Computed values

crystal & case & method & remark & result \\
\hline
amorphous Ga-Zn-O with Ga:Zn = 2:1 & Ga atom (with a share of the trapped electrons; neighbours O at 1.84, 1.88 and 2.00 Å; nearest metal Zn at 2.49 Å; 2.49 Å from the defect) at interstitial H (charge -1; as a hydroxyl; nearest metals Ga at 2.5 Å, Ga at 2.5 Å, Zn at 2.6 Å, Zn at 2.7 Å and Ga at 3.1 Å) & LAK on r2SCAN geometries & such values missed their lab check; a learned potential made the glass; metals trap two of the electrons, and in HSE06 such forms are almost never as stable as charge +1; includes a lasting rearrangement of the glass & ⁷¹Ga C_Q 23.8 MHz; quadrupolar asymmetry 0.39 \\
gas-phase reaction AsH2(CF3) → AsH + CHF3 & - & CCSD(T)//PBE0-D3(BJ) & not checked against measurements; the products need a change of spin & single-step enthalpy barrier at 298 K 249.9 kJ mol⁻¹ \\
gaseous SnFI3 & name: fluorotriiodotin & B2GP-PLYP-D3(BJ)//ωB97X-D3(BJ) & not checked against measurements & IE_v 9.89 eV; adiabatic ionization energy 9.48 eV; electron affinity (adiabatic) 2.74 eV \\
single tungsten adatom on suspended monolayer HfSe$_2$ (1T polytype) without defects & at the transition state for passing through & r2SCAN+rVV10 & - & sheet distortion energy (E$_{dist}$) 4.59 eV \\
Cl occupying the oxygen site in amorphous 1:2:1 In-Ga-Zn oxide & at an O site originally bonded to Ga at 1.86 Å, In at 2.06 Å, In at 2.16 Å, Fermi level at the conduction band minimum, against ½Cl2 and ½O2 & r2SCAN meta-GGA & a learned potential made the glass; not checked against measurements; one site in one model; may include the glass's own relaxation; the ion has left its site, so it's more like an interstitial near a neutral vacancy & formation energy in charge state -1 2.28 eV \\
low-density a-InGaZnO$_4$ (ρ = 4.75 g/cm³) & O atom (bonded to 2 In, 1 Ga and 1 Zn at 1.83 to 2.28 Å), defect-free, quenched sample 2 & HSE06 on r2SCAN geometries & such values missed their lab check; a learned potential made the glass; the sign means little, as η is near 1 & C_Q(¹⁷O) 4.32 MHz \\
atomic H adsorbed on Ge(111), with one Cl on each top Ge atom & coverage 0.80 per nm² & r2SCAN+rVV10 & distant slab atoms move, so it may depend on the cell's size; at best metastable, as a reacted form is lower in r2SCAN+rVV10 & surface preparation energy (distortion to the adsorption geometry) 1.50 eV; interaction term of the adsorption energy, with adsorbate and surface in their deformed geometries -2.10 eV; nonlocal vdW term of the adsorption energy -0.04 eV; ΔZPVE upon adsorption 0.19 eV; maximum harmonic frequency of the adsorbate 2006 cm^-1 \\
substitutional Ru on the Ni site 4.4 Å below the Ni-terminated δ-Ni$_2$Si(100) surface & axes b < a < c & BEEF-vdW on rescaled rev-vdW-DF2 geometries & the same calculation in rev-vdW-DF2 missed its lab check on pure metals; the clean slab may be magnetic & substitution energy ΔE$_{sub}$ (Ru source: solid Ru, Ni sink: bulk ferromagnetic Ni) 0.19 eV \\
gas-phase reaction NiF2 → NiF + F & - & a collision-limit estimate on CCSD(T)//PBE0-D3(BJ) with Lindemann falloff & not checked against measurements; the program warned about an electronic state; a large T1 diagnostic & log k upper limit (base 10, k in s⁻¹) at 300 °C and 100 Pa N$_2$ -34.2 \\
clean Si(001)-2x1 & reaction S (adatom) + Si (top layer) → S (top layer) + Si (adatom) (an adatom's exchange into the top layer), 2.36 nm² cell & HSE06-D3(BJ)//r2SCAN+rVV10 & not checked against measurements; a bare dimer is flat rather than buckled in some state & energy of reaction 1.26 eV; energy of reaction to the product, lowest-energy site found 0.80 eV \\
Mo/o-Hf$_{0.5}$Zr$_{0.5}$O$_2$/Mo stack in short circuit ((001)-oriented Pca2_1 film, (110)-oriented metal) & 8 cation planes thick, ordered alloy, bcc Mo strained to fit the film, abrupt single-domain model, polarization counted from cubic fluorite, with Y in place of all the outermost cations and 1/2 O removed for each outermost cation at its top interface, polarized away from the top interface, planes counted from the interface that the polarization points away from & r2SCAN+rVV10 & not checked against measurements & g(E$_F$) for cation layer 7 0.0085 per eV per cation; g(E$_F$) for cation layer 8 0.18 per eV per cation \\
rock-salt AlN co-doped with 25 at.% Mg and 12.5 at.% Ta (cation basis) & stress-free, one quasi-random Al30Mg12Ta6N48 cell & DFT-LDA & the same calculation in r2SCAN+rVV10 missed its lab check & ΔE relative to wurtzite 8.8 meV per formula unit \\
gaseous Ru(Me-amd)(CO) & name: carbonyl(N,N'-dimethylacetamidinato)ruthenium & binary-encounter-Bethe (BEB) theory on Hartree-Fock orbitals with an ωB97M-V threshold & not checked against measurements; Hartree-Fock's electronic state may differ from DFT's & electron-impact total ionization cross section (TICS) at 50 eV 21.2 Å²; electron-impact total ionization cross section (TICS) at 70 eV 22.7 Å²; electron-impact total ionization cross section (TICS) at 100 eV 22.5 Å²; electron-impact total ionization cross section (TICS) at 200 eV 18.3 Å²; electron-impact total ionization cross section (TICS) at 500 eV 11.0 Å²; electron-impact total ionization cross section (TICS) at 1000 eV 6.72 Å² \\
precursor complex in the gas-phase ligand metathesis of TaF$_5$ with SiH(CH$_3$)$_3$ giving TaHF$_4$ and SiF(CH$_3$)$_3$ & singlet & ωB97X-D3(BJ) & - & molar entropy at 298 K and 1 bar referenced to the isolated reactants -148.5 J/(mol K); Ta···Si separation in the additional bonding contact between the reactants 3.35 angstrom; Ta-Si Mayer bond order (extra bond between the reactants) 0.13; overall charge on the first reactant's atoms by Hirshfeld (stockholder) partitioning -0.19 e \\
aqueous conversion of [Zn(C6H4O2)(OH)(H2O)]⁻ (distorted tetrahedral, singlet, ligand bound by 2 phenolic O) to [Zn(C6H4O2)(OH)(H2O)2]⁻ (trigonal bipyramidal, singlet, ligand bound by 2 phenolic O) & balanced by liquid water; ligand, in any protonation state: catecholate & ωB97M-V/SMD//B3LYP-D4 with no outer waters & not checked against measurements & standard Gibbs free energy change at 25 °C 11.6 kJ mol⁻¹ \\
NH$_3$ on mono-H-terminated Si(100)-(2×1), both dimer atoms carrying one H each & coverage 0.85 per nm², intact & CCSD(T)-corrected RPA+rSE//r2SCAN+rVV10 & not checked against measurements & E$_{ad}$ (negative values indicate attraction to the surface) -0.25 eV \\
alpha-alumina & complex formed by oxygen-site chlorine and interstitial hydrogen, charge 0, C1 symmetry, local vibrational mode: the 3rd highest of 3, a bend or wag of H across its bonds to Al and Al & r2SCAN meta-GGA & - & harmonic frequency shift on replacing the defect's hydrogen with deuterium -349.2 cm^-1; harmonic frequency ratio r = ω(H)/ω(D) for deuterium substitution of the defect's hydrogen 1.358 \\
beta-silicon nitride & complex formed by silicon-site carbon and interstitial oxygen, charge -2, C1 symmetry, local vibrational mode: the highest of 2 found about its light atoms, shared by the defect's O and C & PBEsol at r2SCAN's lattice & further local modes may be missing & ν$_{harm}$ 1603 cm^-1 \\
amorphous TiO$_2$ surface bearing 4.1 OH groups per nm² & reaction Ru(tmm)(CO)3 → Ru(tmm)(CO)2* + CO (Ru(tmm)(CO)3 = tricarbonyl(trimethylenemethane)ruthenium) at a full inhibitor layer of pyridine (bound by pyridine + H* → C5H6N*; 1.4 per nm²), 1.46 nm² cell, gas at 10 Pa & transition-state theory on optB88-vdW//r2SCAN+rVV10 & not checked against measurements; an unconfirmed saddle; one patch of a glass that a learned potential made; the reference layer relaxed to a lower form; with estimated vibrations & k$_B$ T² d ln k/dT for the reaction from the adsorbed state at 250 °C 1.63 eV; log10 k$_{fwd}$ (k$_{fwd}$ in s⁻¹, adsorbed reactant) at 250 °C -3.0; decadic logarithm of the reverse reaction rate constant, k in s⁻¹, at 250 °C 7.1; log10 of the reaction probability at 250 °C -13.3 \\
bare (0001) face of ruthenium & reaction [C2H5O]* + RuCp2 → C5H5* + [C2H5O]Ru(C5H5) (RuCp2 = bis(cyclopentadienyl)ruthenium) at a full inhibitor layer of ethanol (bound by EtOH → C2H5O* + ½ H2; 5.7 per nm²), less one molecule per cell,, 1.57 nm² cell & rev-vdW-DF2//r2SCAN+rVV10 & not checked against measurements; the separated products may be too high & reaction energy to the fully separated products, referenced to the separated reactants 1.37 eV \\
oxygen-deficient Er-doped rutile TiO$_2$ (2 Ti-site Er and 1 O vacancy in 8 f.u.) & lowest arrangement found, stress-free, space group Imm2, the ideal rutile cell's axes a ≤ b & DFT-LDA & not checked against measurements; undoped rutile TiO2 comes out much too soft; includes local shifts around the defects & average polar displacement of Ti along a 0.072 angstrom; average b-axis polar displacement of titanium atoms 0.072 angstrom; average c-axis polar displacement of titanium atoms 0.000 angstrom; ionic polarisation (point-charge model, formal valences) 9.3 μC cm⁻² \\
a-SiO$_2$/a-InGaZnO$_4$ interface with a nearby oxygen vacancy & 6.3 Å into the amorphous InGaZnO4 from interface 2, total charge 0, reaction: the O vacancy + H2 → 2 H on its cations & r2SCAN meta-GGA & one path at one site in one model; the products have a lower arrangement; only H's modes are counted, with one too many at the saddle; not checked against measurements & vibrational zero-point term in the forward activation barrier for ¹H -0.095 eV; zero-point correction to the forward migration or reaction barrier for ²H -0.067 eV; zero-point contribution to the barrier of the back reaction with hydrogen -0.101 eV; change in reverse barrier height due to zero-point energy, D case -0.071 eV; ΔE$_{ZPE}$ (reaction, H) 0.006 eV; ZPE correction to ΔE$_{rxn}$ with D in place of H 0.004 eV \\
gas-phase electron-impact dissociative ionization NbF$_5$ + e⁻ → F⁺ + NbF$_4$ + 2e⁻ & - & r2SCAN-D4//ωB97X-D3(BJ) & not checked against measurements & thermodynamic energy threshold E$_{thr}$ at 0 K 23.04 eV \\
a shorted capacitor of monoclinic (P21/c) HfO2 (001) between Si-ended CoSi2(001) electrodes & 8 cation planes thick, clamped to the polar phase's lattice, twofold axis a along the polar phase's long axis, fluorite-type CoSi2 strained to fit the film, abrupt single-domain model & PBEsol on r2SCAN+rVV10 geometries & the same calculation in HSE06 missed its lab check; the electrode is strained by up to 5.6% & electron barrier height averaged over both interfaces 0.63 eV; Φ$_{Bp}$ (mean of top and bottom interfaces) 3.40 eV \\
gaseous NF3 & name: nitrogen trifluoride & ωB97X-D3(BJ) & - & zero-point energy correction 0.294 eV \\
adsorbate-free Mo (110) facet & O atom (bonded to 3 Mo of the surface) of reacted N2O (split into N2 (on Mo) and O (on Mo)), coverage 0.89 per nm² & RPBE ΔSCF on r2SCAN+rVV10 geometries & not checked against measurements; other products may be lower & O 1s binding energy plus the adsorbate-free surface's work function minus the 1s binding energy of O bonded to N in gaseous N$_2$O -6.91 eV \\
amorphous In-Ga-O with In:Ga = 2:1 & O atom (bonded to 4 In; 3.28 Å from the defect) at an O vacancy (charge +2; the missing O was bonded to 3 In and 1 Ga; nearest metals Ga at 2.1 Å, In at 2.4 Å, In at 2.6 Å, Ga at 3.2 Å and In at 3.3 Å) & HSE06 on r2SCAN geometries & such values missed their lab check; a learned potential made the glass & C_Q(¹⁷O) 3.35 MHz \\
amorphous indium gallium zinc oxide with an atomic ratio of In:Ga:Zn = 5:1:6 & O atom (bonded to 1 In and 2 Zn at 1.89 to 2.03 Å), defect-free, quenched sample 4 & LAK on r2SCAN geometries & such values missed their lab check; a learned potential made the glass & C_Q(¹⁷O) 4.19 MHz \\
6-atom ruthenium nucleus on the clean RuO$_2$(110) surface & lowest form found, unreacted with the surface & DFT (PBEsol) & the same calculation in r2SCAN+rVV10 missed its lab check; rests on an intact structure that is metastable against reacting with the surface; the slab's magnetism may be an artefact & binding energy relative to separate adsorbed clusters of 4 and 2 atoms (positive if bound) 2.38 eV; binding energy relative to separate adsorbed clusters of 3 and 3 atoms (positive if bound) 2.69 eV \\
reaction Sc(Me-amd)3* + H* → Sc(Me-amd)2* + HMe-amd* on Al/Sc-terminated Al3Sc(111) & HMe-amd: N,N'-dimethylacetamidine, Me-amd: N,N'-dimethylacetamidinate & r2SCAN+rVV10//rev-vdW-DF2 & this method puts whole depositions too far uphill & reaction energy with each species adsorbed separately 0.21 eV \\
dried amorphous SiO2, with strained, exposed Si and 1.4 free OH per nm² & reaction SnCl4 → SnCl3* + Cl* (opening one of the surface's Si-O bonds), 1.45 nm² cell & ωB97M-V//r2SCAN+rVV10 & not checked against measurements; one patch of a glass that a learned potential made; the slab has a lower form & reaction energy from the separated reactants to the adsorbed products -2.46 eV \\
Ni_3/m-HfO$_2$($\bar{1}$11) (clean surface) & lowest form found, unreacted with the surface & r2SCAN+rVV10 & this method missed its lab check; rests on an intact structure that is metastable against reacting with the surface & binding energy per atom relative to isolated adatoms (positive = bound) 0.89 eV; energy cost of splitting off one atom as an isolated adatom 1.20 eV \\